Ti4Fe3Co in R-3m by r2SCAN => mean formation energy of a set of vacancies 1.66 eV
Hf2N5YZr in Cmcm by r2SCAN => ion-clamped dielectric constant (r²SCAN) 9.41